Simulation summary

Formula  Space group  Case  Functional  Remark  Result
4H-Ag  -  neutral monovacancy (V_Ag) (site 1 of 2), 36-atom simulation cell, with respect to the elemental phases  SCC-DFTB (tight binding)  -  formation energy 1.30 eV
SrB6  Pm-3m  (311) face, thickness t = 3.8 Å  DFT (r2SCAN)  -  mean distance to the nearest neighbour 1.805 Å; distance between the film's outermost nuclei 3.194 Å; shortest distance between two atoms 1.522 Å
CdHgSSe  R3m  (11-20) face, thickness t = 4.2 Å  DFT (PBE)  -  electron affinity 4.10 eV
ordered Zr0.5Ti0.5N  P4/mmm  (110) face, thickness t = 4.4 Å  DFT (r2SCAN)  -  density of states within about 0.2 eV of the Fermi level 0.557 states/eV per atom
ordered In0.5Ga0.5Sb  P3m1  (11-20) face, thickness t = 6.7 Å  r²SCAN+rVV10  -  electron affinity 4.46 eV
MoAl5  P6322  (10-10) surface, 4.3 Å film  DFT (PBE)  -  mean distance to the nearest neighbour 2.651 Å; distance between the film's outermost nuclei 2.978 Å; shortest distance between two atoms 2.619 Å
ordered Ta0.5Nb0.5C  P-6  lead replacing tantalum (Pb_Ta) (3-fold site), Pb doping level: 16.7%  DFT (PBE)  -  density of states within about 0.4 eV of the Fermi level 0.411 states/eV per atom
ordered GaP0.6As0.4  R3m  (11-20) face, thickness t = 7.9 Å  r²SCAN+D4  doubtful: it includes the strain energy of another functional's geometry  surface energy 0.92 J/m²